monoclinic Ta3AgAu (Cm, #8)
functional: PET-OMAD-S (machine-learned potential)
transverse sound velocity v_t of the polycrystalline aggregate: 1.938 km s⁻¹
elastic Debye temperature θ_D: 251.4 K

orthorhombic Cs3KPd2H4 (Amm2, #38)
functional: r2SCAN meta-GGA
remark: without LO-TO splitting
top zone-centre optical mode: 1705 cm-1

orthorhombic Ga4PAsSb2 (Amm2, #38)
functional: r²SCAN+rVV10
theoretical E_g (direct): 0.303 eV

Rb2PbCd2Se4 (C2/m), at 4 GPa
functional: DFT-LDA
average volume per atom: 26.0 A^3/atom

cubic ErPdAs (F-43m, #216)
functional: PET-OMat-S (machine-learned potential)
K_0: 98 GPa

cubic Sc2Rh6B (Fm-3m, #225)
functional: r²SCAN-L
DOS near E_F (about ±0.2 eV): 0.681 states/eV per atom

triclinic SnTeS4 (P-1, #2), P-1 chemical order, 58% hetero-pairs
functional: rev-vdW-DF2
average volume per atom: 24.0 A^3/atom

tetragonal ZrTi4N5 (I4/mmm, #139)
functional: DFT (PBEsol)
average volume per atom: 9.9 A^3/atom

tetragonal Ag2BrI (P4/mmm, #123)
functional: PET-OMat-S (machine-learned potential)
E_form: -0.35 eV per atom

tetragonal LaCrCl2F4 (I4/mmm, #139), opposite spins on successive (001) layers
functional: HSE06 hybrid DFT
total magnetic moment per atom: 0.00 μB/atom

AlB2-type YSi2, shear strain of +3.38% between the [1-100] and [11-20] directions
functional: DFT-LDA
DOS near E_F (about ±0.2 eV): 0.577 states/eV per atom
⟨v_F⟩: 6.748 10⁵ m/s

rhombohedral Ga2TeS (R3m, #160), ε = -3% along [1-100], all other strain components zero
functional: rev-vdW-DF2
effective mass of electrons: 0.14 m_e

MnCo (R-3m)
functional: DFT (PBEsol)
remark: not the ground state; doubtful
theoretical density: 9.402 g/cm3
⟨d_NN⟩: 2.415 Å
lattice parameter a: 2.415 Å
unit cell dimension c: 11.95 Å
smallest separation between any cobalt atom and another atom: 2.415 Å

orthorhombic Au4CdHgBr8 (Amm2, #38)
functional: HSE06 hybrid DFT
theoretical E_g (direct): 2.406 eV
50th-percentile optical transition energy: 7.009 eV

tetragonal FePd6Co (P4/mmm, #123)
functional: PBEsol+DMFT
maximum long-time d-shell magnetic moment in the paramagnetic phase: 3.001 Bohr magnetons
largest equal-time local magnetic moment of any d shell: 3.112 Bohr magnetons

ScGaBr6 (Fm-3m), on the lattice of YGaBr6
functional: r2SCAN meta-GGA
⟨d_NN⟩: 2.612 Å
average distance from the Sc site to its 6 nearest neighbors: 2.712 Å

rhombohedral MgMoN2 (R-3m, #166), in the MgTiN2 lattice
functional: HSE06 hybrid DFT
theoretical band gap E_g: 0.00 eV

Co3AgNi4 (P4/mmm)
functional: DFT (PBEsol)
E_form: 0.10 eV per atom

orthorhombic C10H6As4O4 (Fmmm, #69)
functional: MS-PBEl
DOS near E_F (about ±0.4 eV): 0.056 states/eV per atom

Ta2PtAl3 (R-3m)
functional: MACE-MPA-0 (machine-learned potential)
elastic stiffness c44: 96.37 GPa
ν_H: 0.293
polycrystalline longitudinal elastic wave velocity v_l: 5.477 km s⁻¹
transverse sound velocity v_t of the polycrystalline aggregate: 2.961 km s⁻¹
elastic Debye temperature θ_D: 394.9 K

tetragonal Fe2Ni9Ge (P4/mmm, #123)
functional: r²SCAN+rVV10
E_form: -0.16 eV per atom

HgCdTe2 (P63mc), on the lattice of HgZnTe2
functional: PBE0
theoretical E_g (direct): 1.537 eV

orthorhombic TaV2C2 (Cmc21, #36)
functional: SevenNet-l3i5 (machine-learned potential)
K_0: 275 GPa

hexagonal AuCu2Sn3 (P63/mmc, #194)
functional: r2SCAN meta-GGA
DOS near E_F (about ±0.4 eV): 0.312 states/eV per atom

cubic YB6 (Pm-3m, #221), -2% (110) biaxial strain
functional: r2SCAN meta-GGA
average volume per atom: 9.5 A^3/atom

rhombohedral Sn2Pb3Se2Te3 (R-3m, #166)
functional: r2SCAN meta-GGA
E_form: -0.47 eV per atom

tetragonal Na2ScRuO6 (P4/mmm, #123), P4/mmm chemical order, 33% hetero-pairs
functional: rev-vdW-DF2
DOS near E_F (about ±0.4 eV): 0.625 states/eV per atom
spin polarization near the Fermi level: 12.16 %
highest spin moment of any atom: 0.200 Bohr magnetons

LaPd6As (P4/mmm)
functional: OFR2
average volume per atom: 16.5 A^3/atom

orthorhombic Rb2MgIBr3 (Immm, #71)
functional: GW (G0W0@HSE06)
theoretical band gap E_g: 5.99 eV

tetragonal FeCo3 (P4/mmm, #123)
functional: PBEsol+SOC
remark: not the ground state
DOS near E_F (about ±0.4 eV): 1.598 states/eV per atom
highest spin moment of any atom: 2.387 Bohr magnetons
maximum on-site orbital magnetic moment (absolute value): 0.067 Bohr magnetons

VClBr3 (Pmn21), at 1.5 GPa
functional: HSE06+D3(BJ)
highest spin moment of any atom: 1.052 Bohr magnetons

orthorhombic AsNO (I212121, #24), in the PNO lattice
functional: r²SCAN-L
hole eff. mass (directional harmonic avg.): 1.738 m_e